First-principles data

WC-type NbN(11-20) surface, thickness t = 14.6 Å | LDA | work function: 4.32 eV [measured: NbN (phase not stated): work function = 3.92 eV]